Calculated properties

v2-sregTM run on Hf2Si in P-62m, (10-10) surface plane, 18.8 Å thick film finished: density of states within about 0.2 eV of the Fermi energy = 0.645 states/eV per atom
r²SCAN run on SnCo2Zr2 in Cmmm, (1 1 0) surface plane, 11.2 Å thick film finished: density of states within about 0.2 eV of the Fermi energy = 0.920 states/eV per atom
r²SCAN run on Ta3Hf2Sb4 in Cm finished: density = 11.52 g/cm^3, mean nearest-neighbor separation = 2.839 angstrom, cell parameter a = 14.71 angstrom, lattice constant b = 3.620 angstrom, lattice parameter c = 10.34 angstrom, β (conventional cell) = 133.4 degrees
optB88-vdW run on IrPt in R-3m, (10-11) surface, 4.7 Å film finished: theoretical energy gap = 0.00 eV
PBEsol run on Ru3Ti2Sc in P4/mmm, (1 1 0) surface plane, 8.7 Å thick film finished: vacuum work function = 4.42 eV
HSE06 run on AgBa8As5 in I-4, neutral silver-on-arsenic antisite (site 1 of 2), relative to the pure elements, supercell of 28 atoms (remark: doubtful: it includes the strain energy of another functional's geometry) finished: formation enthalpy = 3.34 eV
r²SCAN run on Sn5Se5S in C2/m, (1 0 0) surface plane, 18.3 Å thick film finished: density of states within about 0.2 eV of the Fermi energy = 0.370 states/eV per atom
r²SCAN run on Al2CoLaMg in P4/mmm, nickel-for-cobalt substitution, 1 of 8 replaced finished: density of states within about 0.4 eV of the Fermi energy = 0.395 states/eV per atom
HSE06 run on Mg2ZnN2 in I4/mmm, (110) surface, 13.3 Å film finished: mean nearest-neighbor separation = 1.956 angstrom, extent of the slab's atomic coordinates along the surface normal = 11.53 angstrom, shortest interatomic distance = 1.827 angstrom
PBEsol+DMFT run on CoAlF6 in R-3 finished: largest lasting magnetic moment of any d shell in the paramagnetic regime = 3.822 μ_B, largest unscreened (instantaneous) d-shell local moment = 3.842 μ_B
r²SCAN run on BaSr3Cu2Si4O14 in Cm finished: bulk modulus = 95 GPa
HSE06 run on Ir3Ca5S12 in P-62m finished: theoretical energy gap = 0.00 eV